Calculated properties

Q: What does PBEsol give for the HfCrFeAl(110) surface (space group F-43m, cubic) (8.6 Å thick)?
A: The surface energy is 2.5 J/m2.